Calculated properties

| Compound | Case | Method | Remark | Stable charge with the Fermi level at the VBM of monolayer MoS2 [e] | Stable charge with the Fermi level at the CBM of monolayer MoS2 [e] |
|---|---|---|---|---|---|
| non-bridging O bonded to one Si near the a-SiO2/1L MoS2 interface | 3.4 Å into the amorphous SiO2 from interface 2 | HISS | one site in one model; shallow levels aren't counted | 0.00 | -1 |